First-principles data

HSE06@PBE gives ordered In0.75Al0.25P0.5As0.5 in No. 25 (-1.5% biaxial strain in the (001) plane) a calculated band gap of 1.04 eV.